Simulation summary

In5Tl3Se8 in P422, tetragonal was studied in r2SCAN+rVV10, where its cell volume per atom equals 27.7 Å³/atom.